First-principles data

- tetragonal Nb2Pd9Sb (space group No. 123), neutral missing Nb atom, 24-atom simulation cell, with respect to the elemental phases: HSE06 (remark: doubtful: it includes the strain energy of another functional's geometry) energy of formation 1.54 eV
- cubic AgSnSb (space group No. 216), neutral H interstitial, 24-atom simulation cell, with respect to the elemental phases: WC energy of formation 0.90 eV
- trigonal Cd6S2SeTe3 (space group No. 156), neutral Te-on-S antisite (site 2 of 2), 36-atom simulation cell, with respect to the elemental phases: PBEsol energy of formation 0.33 eV
- KVS2O8 (space group C2/m), neutral V interstitial, 36-atom cell, from the pure elements: PBEsol energy of formation 2.21 eV
- cubic Ba2TiRuO6 (space group No. 225), neutral Ru-on-Ti antisite, 40-atom simulation cell, with respect to the elemental phases: SevenNet-l3i5 (machine-learned potential) energy of formation 7.12 eV
- Cd4AsSe2I (space group I-42m), neutral Cd vacancy, 32-atom cell, from the pure elements: PET-OMat-S (machine-learned potential) energy of formation 2.17 eV
- Ta2TiC3 (space group Pmmm), neutral Ti-on-Ta antisite (site 2 of 3), 48-atom cell, from the pure elements: WC (remark: doubtful: it includes the strain energy of another functional's geometry) energy of formation -0.44 eV
- tetragonal Rb5Hg19 (space group No. 87), neutral missing Rb atom (16-fold site), Rb-rich environment, 24 atoms per supercell: r2SCAN energy of formation 1.55 eV